Simulation summary

Crystal  Space group  Method  Volume per atom [Å³/atom]
Cu6SnWSeS7  R3m  HSE06  20.7
IrCoCuAl3 intermetallic  P4mm  HSE06  12.7
yttrium silver sulfide (YAgS2)  C2/m  LDA  21.5
ScAl4Sb2P3  P1  GGA-PBEsol  24.4